DFT results

At the EAM (force field) level, Pt$_{2}$CuAl (#123) (ε$_{biax}$ = -1% in the (100) plane) shows an elastic strain energy of 1.734 meV/atom and an avg. in-plane stress (+ = tension) of -2.002 GPa.
According to MACE-MPA-0+D3(BJ) (machine-learned potential), monoclinic YNbO$_{4}$ (-2.4% [100] uniaxial strain) has an elastic strain energy of 3.841 meV/atom and an axial stress under uniaxial loading (tensile positive) of -4.228 GPa.
According to MACE-MPA-0 (machine-learned potential), Fe$_{2}$Ni (#12) (ε$_{biax}$ = +0.5% in the (001) plane) has an elastic strain energy of 0.254 meV/atom and an avg. in-plane stress (+ = tension) of 0.691 GPa.
According to PET-OMat-S+D3(BJ) (machine-learned potential), GaAlO$_{3}$ (#8) (-2.25% (100) biaxial strain, out-of-plane dimension fixed) has an elastic strain energy of 14.12 meV/atom and an avg. in-plane stress (+ = tension) of -10.45 GPa.
At the PET-OMat-S (machine-learned potential) level, GeFe$_{2}$O$_{4}$ (#227) (ε$_{biax}$ = +1.5% in the (111) plane) shows an elastic strain energy of 3.683 meV/atom and an avg. in-plane stress (+ = tension) of 3.413 GPa.
According to SevenNet-0 (machine-learned potential), W$_{2}$MoGeSi$_{5}$ (#8) (-1.5% [001] uniaxial strain) has an elastic strain energy of 1.429 meV/atom and an axial stress under uniaxial loading (tensile positive) of -2.196 GPa.
At the GGA-PBE level, MgCd2PAs (P3m1) (+1.2% uniaxial strain along [11-20]) shows an elastic strain energy of 0.329 meV/atom and an axial stress under uniaxial loading (tensile positive) of 0.426 GPa.
According to MACE-MPA-0 (machine-learned potential), γ-TiAl (+2.4% (100) biaxial strain, out-of-plane dimension fixed) has an elastic strain energy of 16.34 meV/atom and an avg. in-plane stress (+ = tension) of 6.370 GPa.
According to PET-OMat-S (machine-learned potential), LaCu2 (P6/mmm) (-1.5% biaxial strain in the (11-20) plane) has an elastic strain energy of 1.903 meV/atom and an avg. in-plane stress (+ = tension) of -0.960 GPa.
At the GGA-PBEsol level, yavapaiite-type BaGeP$_{2}$O$_{8}$ (-1% [100] uniaxial strain) shows an elastic strain energy of 0.525 meV/atom and an axial stress under uniaxial loading (tensile positive) of -0.934 GPa.
At the MACE-MPA-0 (machine-learned potential) level, W$_{2}$RuFe$_{3}$ (#40) (+1% (010) biaxial strain, out-of-plane dimension fixed) shows an elastic strain energy of 4.495 meV/atom and an avg. in-plane stress (+ = tension) of 5.331 GPa.
At the CHGNet 0.3.0 (machine-learned potential) level, ZnFeNiO$_{4}$ (#74) (ε$_{biax}$ = -0.5% in the (100) plane) shows an elastic strain energy of 0.261 meV/atom and an avg. in-plane stress (+ = tension) of -0.803 GPa.
At the MACE-MPA-0 (machine-learned potential) level, Sr$_{3}$ZrTi$_{2}$O$_{9}$ (#123) (ε$_{biax}$ = -1% in the (110) plane) shows an elastic strain energy of 2.732 meV/atom and an avg. in-plane stress (+ = tension) of -3.390 GPa.
At the DFT-LDA level, RuCoNiSi$_{6}$ (#156) (+1.5% (0001) biaxial strain, out-of-plane dimension fixed) (remark: doubtful) shows an elastic strain energy of 6.912 meV/atom and an avg. in-plane stress (+ = tension) of 5.710 GPa.
At the PET-OMat-S (machine-learned potential) level, CoNi2GeSi2 (Pm) (+3% biaxial strain in the (001) plane) shows an elastic strain energy of 11.38 meV/atom and an avg. in-plane stress (+ = tension) of 4.980 GPa.
At the RPBE level, a sheet of SnPtS$_{2}$Se$_{2}$ (biaxial in-plane strain ε = -1.2%) (remark: doubtful: it includes the strain energy of another functional's geometry) shows an elastic strain energy of 8.348 meV/atom.
At the PET-OMat-S (machine-learned potential) level, InGaSb2 (P3m1) (-3% biaxial strain in the (0001) plane, other dimensions held) shows an elastic strain energy of 19.18 meV/atom and an avg. in-plane stress (+ = tension) of -3.295 GPa.
At the SevenNet-l3i5 (machine-learned potential) level, AuAg3In (R3m) (+1.5% biaxial strain in the (0001) plane) shows an elastic strain energy of 2.070 meV/atom and an avg. in-plane stress (+ = tension) of 1.133 GPa.
At the PET-OMAD-S (machine-learned potential) level, hexagonal VSi$_{2}$ (ε$_{biax}$ = +2% in the (0001) plane) shows an elastic strain energy of 10.85 meV/atom and an avg. in-plane stress (+ = tension) of 6.690 GPa.
According to SevenNet-l3i5+D3(BJ) (machine-learned potential), WMoS$_{3}$Se (#156) (-4.5% (0001) biaxial strain, out-of-plane dimension fixed) has an elastic strain energy of 65.93 meV/atom and an avg. in-plane stress (+ = tension) of -14.52 GPa.
According to GGA-PBEsol, InGa$_{3}$Al$_{2}$As$_{6}$ (#156) (ε$_{biax}$ = -1% in the (11-20) plane) has an elastic strain energy of 2.174 meV/atom and an avg. in-plane stress (+ = tension) of -1.417 GPa.
At the GGA-PBE level, MnCoP (#62) (-2.25% (001) biaxial strain, out-of-plane dimension fixed) (remark: doubtful) shows an elastic strain energy of 17.14 meV/atom.
At the rev-vdW-DF2 level, tetragonal PtS (ε$_{biax}$ = -1.5% in the (100) plane) shows an elastic strain energy of 8.051 meV/atom and an avg. in-plane stress (+ = tension) of -4.744 GPa.
According to GFN1-xTB (tight binding), GeBi4Te7 (P-3m1) (+2.4% uniaxial strain along [11-20]) has an elastic strain energy of 1.832 meV/atom and an axial stress under uniaxial loading (tensile positive) of 0.853 GPa.